Calculated properties

At the PBE0-D3(BJ) level, the gas-phase reaction Pd(dmap)2 + H2O → Pd(OH)(dmap) + Hdmap (dmap: 1-dimethylamino-2-propoxo) shows a modulus of the imaginary harmonic frequency of the transition structure of 608 1/cm, a TS O-H bond distance (cleaving bond) of 1.241 Å, a TS Pd-O bond distance (cleaving bond) of 2.420 Å, a d_TS(O-H), forming bond of 1.162 Å and a d_TS(Pd-O), forming bond of 2.391 Å. At the PBE0-D3(BJ) level, the gas-phase reaction WBr4 + NH3 → WBr3(NH2) + HBr shows a modulus of the imaginary harmonic frequency of the transition structure of 573 1/cm, a TS N-H bond distance (cleaving bond) of 1.645 Å, a TS W-Br bond distance (cleaving bond) of 2.831 Å, a d_TS(Br-H), forming bond of 1.524 Å and a d_TS(W-N), forming bond of 1.986 Å. According to PBE0-D3(BJ), the gas-phase reaction Se(SiMe3)2 + H2O → Se(SiMe3)(OH) + SiHMe3 has a modulus of the imaginary harmonic frequency of the transition structure of 1656 1/cm, a TS O-H bond distance (cleaving bond) of 1.180 Å, a TS Se-Si bond distance (cleaving bond) of 3.055 Å, a d_TS(Si-H), forming bond of 1.893 Å and a d_TS(Se-O), forming bond of 2.084 Å. According to PBE0-D3(BJ), the gas-phase reaction SiMe(OMe)3 + H2O → Si(OH)(OMe)3 + CH4 has a modulus of the imaginary harmonic frequency of the transition structure of 1217 1/cm, a TS O-H bond distance (cleaving bond) of 1.245 Å, a TS Si-C bond distance (cleaving bond) of 2.164 Å, a d_TS(C-H), forming bond of 1.349 Å and a d_TS(Si-O), forming bond of 1.868 Å. According to PBE0-D3(BJ), the gas-phase reaction VI4 + H2O → VI3(OH) + HI has a modulus of the imaginary harmonic frequency of the transition structure of 870 1/cm, a TS O-H bond distance (cleaving bond) of 1.268 Å, a TS V-I bond distance (cleaving bond) of 3.491 Å, a d_TS(I-H), forming bond of 1.827 Å and a d_TS(V-O), forming bond of 1.840 Å. According to PBE0-D3(BJ), the gas-phase reaction Ti(OEt)4 → TiH(OEt)3 + MeCHO has a modulus of the imaginary harmonic frequency of the transition structure of 117 1/cm, a TS C-H bond distance (cleaving bond) of 2.121 Å, a TS Ti-O bond distance (cleaving bond) of 2.519 Å and a d_TS(Ti-H), forming bond of 1.743 Å. At the PBE0-D3(BJ) level, the gas-phase reaction Pb(NEt2)2 → Pb(NHEt)(NEt2) + C2H4 shows a modulus of the imaginary harmonic frequency of the transition structure of 1242 1/cm, a TS C-H bond distance (cleaving bond) of 1.648 Å, a TS N-C bond distance (cleaving bond) of 1.516 Å and a d_TS(N-H), forming bond of 1.179 Å. According to PBE0-D3(BJ), the gas-phase reaction Al(iPr-amd)(CH3)2 → Al(CH3CH(CH2)NC(CH3)NCH(CH3)CH3)(CH3) + CH4 (iPr-amd: N,N'-diisopropylacetamidinate) has a magnitude of the imaginary vibrational wavenumber at the saddle point of 1359 1/cm, a stretched C-H bond length in the TS geometry (bond breaking) of 1.603 Å, a stretched Al-C bond length in the TS geometry (bond breaking) of 2.222 Å and a d_TS(C-H), forming bond of 1.361 Å. According to PBE0-D3(BJ), the gas-phase reaction AlMe3 + H2O → AlMe2(OH) + CH4 has a modulus of the imaginary harmonic frequency of the transition structure of 1176 1/cm, a TS O-H bond distance (cleaving bond) of 1.180 Å, a TS Al-C bond distance (cleaving bond) of 2.134 Å, a d_TS(C-H), forming bond of 1.489 Å and a d_TS(Al-O), forming bond of 1.896 Å. At the PBE0-D3(BJ) level, the gas-phase reaction GeMe3(NEt2) → GeHMe3 + EtN=CHMe shows a modulus of the imaginary harmonic frequency of the transition structure of 670 1/cm, a TS C-H bond distance (cleaving bond) of 2.083 Å, a TS Ge-N bond distance (cleaving bond) of 1.994 Å and a d_TS(Ge-H), forming bond of 1.996 Å. At the PBE0-D3(BJ) level, the gas-phase reaction Mg(nPr)2 → MgH(nPr) + propene shows a modulus of the imaginary harmonic frequency of the transition structure of 725 1/cm, a TS C-H bond distance (cleaving bond) of 1.725 Å, a TS Mg-C bond distance (cleaving bond) of 2.242 Å and a d_TS(Mg-H), forming bond of 1.798 Å. At the PBE0-D3(BJ) level, the gas-phase reaction InH2F → InH + HF shows a modulus of the imaginary harmonic frequency of the transition structure of 1263 1/cm, a TS In-H bond distance (cleaving bond) of 1.751 Å, a TS In-F bond distance (cleaving bond) of 2.203 Å and a d_TS(F-H), forming bond of 1.408 Å. According to PBE0-D3(BJ), the gas-phase reaction GeMe4 + H2S → GeMe3(SH) + CH4 has a modulus of the imaginary harmonic frequency of the transition structure of 638 1/cm, a TS S-H bond distance (cleaving bond) of 1.911 Å, a TS Ge-C bond distance (cleaving bond) of 2.319 Å, a d_TS(C-H), forming bond of 1.251 Å and a d_TS(Ge-S), forming bond of 2.931 Å. According to PBE0-D3(BJ), the gas-phase reaction Al(OMe)3 + H2S → Al(OMe)2(SH) + MeOH has a modulus of the imaginary harmonic frequency of the transition structure of 660 1/cm, a TS S-H bond distance (cleaving bond) of 1.512 Å, a TS Al-O bond distance (cleaving bond) of 1.781 Å, a d_TS(O-H), forming bond of 1.407 Å and a d_TS(Al-S), forming bond of 2.445 Å. At the PBE0-D3(BJ) level, the gas-phase reaction BH2(NiPr2) → BH2(NHiPr) + propene shows a modulus of the imaginary harmonic frequency of the transition structure of 1960 1/cm, a TS C-H bond distance (cleaving bond) of 1.319 Å, a TS N-C bond distance (cleaving bond) of 2.220 Å and a d_TS(N-H), forming bond of 1.482 Å. According to PBE0-D3(BJ), the gas-phase reaction MoO2(iPr-amd)2 + NH3 → MoO2(NH2)(iPr-amd) + HiPr-amd (iPr-amd: N,N'-diisopropylacetamidinato) has a modulus of the imaginary harmonic frequency of the transition structure of 1017 1/cm, a TS N-H bond distance (cleaving bond) of 1.302 Å, a TS Mo-N bond distance (cleaving bond) of 3.312 Å, a d_TS(N-H), forming bond of 1.243 Å and a d_TS(Mo-N), forming bond of 2.160 Å. At the PBE0-D3(BJ) level, the gas-phase reaction Hf(CH3O)(MeCp)2(CH3) → Hf(cyclo[C(CH2)CHCHCHCH])(MeCp)(CH3) + CH3OH shows a magnitude of the imaginary vibrational wavenumber at the saddle point of 913 1/cm, a stretched C-H bond length in the TS geometry (bond breaking) of 1.559 Å, a stretched Hf-O bond length in the TS geometry (bond breaking) of 2.224 Å and a d_TS(O-H), forming bond of 1.124 Å. At the ωB97M-V level, the gas-phase reaction GeH3(nPr) → GeH4 + propene shows a modulus of the imaginary harmonic frequency of the transition structure of 1236 1/cm, a TS C-H bond distance (cleaving bond) of 1.429 Å, a TS Ge-C bond distance (cleaving bond) of 2.448 Å and a d_TS(Ge-H), forming bond of 1.754 Å.